Calculated properties

| Crystal | Space group | System | Method | Remark | ⁶⁹Ga principal hyperfine coupling constant (smallest in magnitude) [MHz] | Intermediate-magnitude principal value of the ⁶⁹Ga hyperfine tensor [MHz] | ⁶⁹Ga A-tensor eigenvalue of largest magnitude [MHz] |
|---|---|---|---|---|---|---|---|
| alpha-gallium(III) nitride | - | nearest-neighbor v<sub>N</sub>–In<sub>Ga</sub> pair, charge 0, spin 1/2, about Cs symmetry, nucleus: Ga with 4 N at 1.93 to 1.95 Å, 3.14 Å from the atom with the most spin | HSE06 | the isotropic part lacks core polarization | 67.2 | 67.4 | 82.1 |
| beta-Ga2O3 | C2/m | Ge on Ga's site next to N on O's site, charge +1, spin 1/2, on the Ga site with 4 O at a mean 1.84 Å and the O site with 3 Ga at a mean 1.87 Å, about C1 symmetry, nucleus: Ga with 4 O at 1.82 to 1.87 Å, 3.39 Å from the atom with the most spin | HSE06 | the isotropic part lacks core polarization | -6.99 | -8.16 | -8.23 |